MoPt$_3$ in Pm$\bar{3}$m / r2SCAN / density of states within about 0.2 eV of the Fermi level: 0.707 states/eV per atom / mean Fermi velocity: 3.763 10⁵ m/s / spin polarisation near the Fermi level: 67.07 % / shear modulus (Hill average): 110.0 GPa / Young's modulus (Hill average): 290.2 GPa / elastic constant C11: 370.8 GPa
CoPt$_2$Cu$_2$ in P$\bar{3}$m1, +2.4% strain applied along the [0001] axis / PBEsol / density of states within about 0.2 eV of the Fermi level: 0.801 states/eV per atom / spin polarisation near the Fermi level: -54.72 % / largest spin moment on one atom: 1.855 μB / orbital moment of the most magnetic element: 0.102 μB / energy relative to the unstrained cell: 6.136 meV/atom / uniaxial stress, positive in tension: 6.373 GPa
Nb$_3$B$_4$ in Immm / optPBE-vdW / density of states within about 0.2 eV of the Fermi level: 0.299 states/eV per atom
CdHgBeTe$_3$ in I4mm, pressure: 1 GPa / HSE06 / density of states within about 0.2 eV of the Fermi level: 0.296 states/eV per atom
Mn$_2$FePtPd$_2$ in P4mm, -1.5% strain applied along the [110] axis / PBEsol (remark: not the ground state) / density of states within about 0.2 eV of the Fermi level: 0.613 states/eV per atom / spin polarisation near the Fermi level: -44.88 % / largest spin moment on one atom: 3.771 μB / energy relative to the unstrained cell: 1.403 meV/atom / uniaxial stress, positive in tension: -1.973 GPa
In$_2$AlP$_2$Sb in P$\bar{3}$m1 / PBEsol / density of states within about 0.2 eV of the Fermi level: 0.366 states/eV per atom
UAs in Fm-3m / r2SCAN / density of states within about 0.2 eV of the Fermi level: 1.513 states/eV per atom / mean Fermi velocity: 1.382 10⁵ m/s / spin polarisation near the Fermi level: 82.73 % / largest spin moment on one atom: 2.488 μB [observed: ordered moment 2.2 μB (NaCl type, for U, low-temperature f1A magnetic phase, neutron diffraction)]
HfCuSi$_2$ in P4/nmm / PBEsol / density of states within about 0.2 eV of the Fermi level: 0.394 states/eV per atom / shear modulus (Hill average): 97.03 GPa / Young's modulus (Hill average): 238.5 GPa / elastic constant C11: 255.5 GPa / elastic constant C12: 106.2 GPa / elastic constant C13: 99.10 GPa
MgLaNi$_2$Sb$_2$ in P$\bar{3}$m1 / AM05 / density of states within about 0.2 eV of the Fermi level: 0.534 states/eV per atom
Nb2CO2 in R-3m / r2SCAN+D3(BJ) / density of states within about 0.2 eV of the Fermi level: 0.186 states/eV per atom
Mn$_2$CuIn$_3$ in P4/mmm / LDA / density of states within about 0.2 eV of the Fermi level: 0.625 states/eV per atom / spin polarisation near the Fermi level: -26.85 % / largest spin moment on one atom: 3.238 μB
Ru2NiAl3 in P4/mmm / r2SCAN / density of states within about 0.2 eV of the Fermi level: 0.527 states/eV per atom
W$_2$Ru$_5$Ni in Amm2, (001) biaxial strain, ε$_∥$ = +2%, ε$_⊥$ = 0 / LDA (remark: doubtful: the average over energy may be far from the value at the Fermi level itself, and can even change the other way) / density of states within about 0.2 eV of the Fermi level: 0.755 states/eV per atom
SrRhNiBiSb in P4/nmm, shear strain of +6.75% between the [100] and [001] directions / r2SCAN-L / density of states within about 0.2 eV of the Fermi level: 0.660 states/eV per atom
Eu2Zn7Al in P-4m2, +1% uniaxial strain along [110] / r2SCAN (remark: doubtful) / density of states within about 0.2 eV of the Fermi level: 0.945 states/eV per atom
Nb2WCo4Ag in Pmmm, -3% uniaxial strain along [100] / PBEsol / density of states within about 0.2 eV of the Fermi level: 0.937 states/eV per atom / energy relative to the unstrained cell: 6.324 meV/atom / uniaxial stress, positive in tension: -4.735 GPa
YTi2S4I in P4/mmm, -3% biaxial strain in the (001) plane, other dimensions held / LDA / density of states within about 0.2 eV of the Fermi level: 0.625 states/eV per atom
K2TcF6 in P-3m1 / LDA (remark: doubtful: the average over energy may be far from the value at the Fermi level itself, and can even change the other way) / density of states within about 0.2 eV of the Fermi level: 1.711 states/eV per atom
MgCuSTe in P4/mmm, pressure: 1.5 GPa / HSE06 / density of states within about 0.2 eV of the Fermi level: 0.290 states/eV per atom / mean Fermi velocity: 6.421 10⁵ m/s
HfNbSe$_2$Te$_2$ in C2/m / rev-vdW-DF2 / density of states within about 0.2 eV of the Fermi level: 0.501 states/eV per atom
LaAuO3 in Pm-3m / MS-PBEl / density of states within about 0.2 eV of the Fermi level: 0.149 states/eV per atom
CuNi$_2$AuIn$_2$ in Cmmm / PBEsol / density of states within about 0.2 eV of the Fermi level: 0.525 states/eV per atom
Re6CoNi in P-6m2 / MGGAC / density of states within about 0.2 eV of the Fermi level: 0.787 states/eV per atom
trigonal HfAlNbN3 in #156 / r2SCAN-L / density of states within about 0.2 eV of the Fermi level: 0.176 states/eV per atom